Simulation summary

Compound; Space group; Functional; Result
Cu4RbP2; R-3m, No. 166; r2SCAN; "small-sphere absorption in water over the 400–700 nm range 13 μm²/μm³; small-sphere absorption in water over the 700–1350 nm range 11 μm²/μm³"
Ag6Se2F; C2/m, No. 12; r2SCAN; "interband part of Im ε(ω) at a photon energy of 3 eV 10; interband part of Im ε(ω) at a photon energy of 5 eV 6.4"
SrCaCuO3; C2/m; r2SCAN; volume 13.4 A^3/atom
VAlCa2O6; P21/c, No. 14; r2SCAN; "m*_DOS (electrons) 4.0 m_0; Nc at room temperature 2e+20 cm^-3; energy difference between the first and second conduction bands 0.00 eV; effective mass of a hole (m*h) 2.8 m_0; hole density-of-states effective mass 9.7 m_0; NV (300 K) 7.6e+20 cm^-3"
BaSbSe2F; P-1, No. 2; r²SCAN+rVV10; "elastic constant C45 -1.2 GPa; elastic constant C46 1.2 GPa; elastic constant C56 -0.1 GPa"
Y2Pd5Au; I4/mmm; r2SCAN; "average Bader volume of Y 13.2 Å³; average Bader volume of Pd 18.5 Å³; average Bader volume of Au 20.6 Å³"
Al2InC; P63/mmc, No. 194; r2SCAN; formation energy -0.02 eV/atom
C11H13CuNO6; P21, No. 4; r²SCAN+rVV10; net magnetization 0.03 μB per atom
UPaCaS6; P-31c, No. 163; r²SCAN+rVV10; "Vzz at the Ca nucleus 0.50 ×10²¹ V/m²; η of the EFG at Ca 0.00; Ca NQCC (absolute value) 0.495 MHz; highest ν_NQR(Ca) 0.106 MHz; Vzz at the S nucleus 0.66 ×10²¹ V/m²; η of the EFG at S 0.73"
LaMgOsO6; P312; HSE06; calculated energy gap 0.74 eV
NpCr2Si2C; P4/mmm; r2SCAN; "neptunium 6d occupation number per atom 2.6; neptunium 5f occupation number per atom 4.1; band center ε_5f − EF of occupied Np states -0.84 eV; chromium 3d occupation number per atom 5.1; band center ε_3d − EF of occupied Cr states -2.57 eV; silicon 3p occupation number per atom 2.7"
Ir3Ti2Hf; P4/mmm, No. 123; r2SCAN; "Drude plasma energy ħΩ_p 3.99 eV; root-mean-square Fermi velocity 3.81 ×10⁵ m/s; ρ0 × λ 13.0 ×10⁻¹⁶ Ω m²; ħω_p,min 2.87 eV; maximum plasma energy ħω_p 4.45 eV; ρλ along the most favorable axis 10.8 ×10⁻¹⁶ Ω m²"
YSc5Ni2; Cmcm; r2SCAN; "mean Bader charge on yttrium atoms 1.31 e; mean Bader charge on scandium atoms 0.77 e; mean Bader charge on nickel atoms -2.58 e"
PtSc6Sb2; P-62m, No. 189; r2SCAN; "m(Pt) 0.11 Bohr magnetons; m(Sb) -0.03 Bohr magnetons"
LaZrOSe2; C2/m; HSE06; calculated energy gap 0.39 eV
CaCoNpO6; P-31c; r²SCAN+U; "hole effective mass in the ab plane 3.1 m_0; mh* (∥ c) 2.9 m_0"
Pu2InCs3Br9; C2/m, No. 12; r²SCAN+rVV10; "Pu–Br nearest-neighbor distance 2.86 Å; In–Br nearest-neighbor distance 3.05 Å; Cs–Br nearest-neighbor distance 3.64 Å"
Y4NiIr3; Pmmm; r2SCAN; "D(EF) with spin-orbit interaction 0.43 per eV per atom; cohesion energy calculated with SO coupling 5.73 eV/atom"
Mg2IrPt; P4/mmm; r2SCAN; "elastic constant C11 189 GPa; elastic constant C12 131 GPa; elastic constant C13 117 GPa; elastic constant C33 216 GPa; elastic constant C44 96.4 GPa; elastic constant C66 98.3 GPa"
Tl3Lu5; P63/mcm, No. 193; r2SCAN; "small-sphere absorption in water over the 400–700 nm range 20 μm²/μm³; small-sphere absorption in water over the 700–1350 nm range 5.4 μm²/μm³"
Pt4Rh2Ni3; C2/m, No. 12; r2SCAN; "ρλ product along the least favorable axis 11.9 ×10⁻¹⁶ Ω m²; transport spin polarization -1 %"
TiNd3Sb5; P63/mcm, No. 193; r²SCAN+rVV10; "mean Bader charge on neodymium atoms 1.49 e; mean Bader charge on titanium atoms 1.23 e; mean Bader charge on antimony atoms -1.14 e"
Th2TlH4; I4/mcm; r2SCAN; "Vzz at the Th nucleus -14.2 ×10²¹ V/m²; η of the EFG at Th 0.39; Th NQCC (absolute value) 1066 MHz; highest ν_NQR(Th) 311 MHz; Vzz at the Tl nucleus 34.8 ×10²¹ V/m²; η of the EFG at Tl 0.00"
SrYCuSe3; Cmcm; HSE06; "calculated direct gap Eg^dir 2.16 eV; calculated band gap with SOC 1.85 eV"